Computed values

Sr2LaNi4O8 in Amm2, no. 38 was studied in PBE+U, where its magnetization M equals 0.23 μB/atom.
Within vdW-DF-cx, LuVHg in Fmm2, no. 42 ((010)-plane biaxial strain: -3%) is found to have a magnetization M of 0.00 μB/atom.